First-principles data

Compound; Space group; System; Method; Result
TiSi2; Cmcm; interstitial P, another low site, P takes a site of Si and pushes that atom out, P next to 3 Si and 4 Ti, host Si displaced off the lattice sites, 0.35 Å from the nearest ideal Si site; DFT-r2SCAN; "shortest P-Si distance 2.23 Å; shortest P-Ti distance 2.44 Å"
ZrSi2 (zirconium disilicide); Cmcm; phosphorus trapped by the zirconium vacancy, P next to 2 Si and 5 Zr, one Si atom moved from its own site to a site of Zr; DFT-r2SCAN; "shortest P-Si distance 2.34 Å; shortest P-Zr distance 2.71 Å; distance of P from the nearest ideal Si site (a vacated one) 0.04 Å"